C17H11MnN5S2 (C2/c) | HSE06 hybrid DFT | calculated band-gap energy: 2.54 eV
ScAu2Zn2Ga2 (R-3m) | r2SCAN meta-GGA | per-atom electron population of the occupied Sc(3d) states: 2.1 | E_F-referenced center of mass of the occupied Sc 3d partial DOS: -2.35 eV | per-atom electron population of the occupied Au(5d) states: 9.6 | E_F-referenced center of mass of the occupied Au 5d partial DOS: -5.60 eV | per-atom electron population of the occupied Zn(3d) states: 10 | E_F-referenced center of mass of the occupied Zn 3d partial DOS: -7.61 eV